We ran transition-state theory on r2SCAN+rVV10 on a single Zn adatom on a 1-ML pseudomorphic Zn film on Cu(111) (remark: not checked against measurements; the added element's arrangement is assumed; only a scale, as the barrier is under 3 kT) and found that its per-path rate constant for hopping in the lowest-barrier direction at 25 °C is 4.7e+11 s⁻¹, its per-path rate constant for hopping in the lowest-barrier direction at 100 °C is 5.7e+11 s⁻¹, its per-path rate constant for hopping in the lowest-barrier direction at 250 °C is 7.1e+11 s⁻¹ and its per-path rate constant for hopping in the lowest-barrier direction at 400 °C is 7.9e+11 s⁻¹.

When a single F atom adsorbed on Ru(0001) is calculated with transition-state theory on r2SCAN+rVV10 (remark: this method missed its lab check on barriers; the program warned about an electronic state), the per-path rate constant for hopping in the lowest-barrier direction at 25 °C is 8.9e+10 s⁻¹.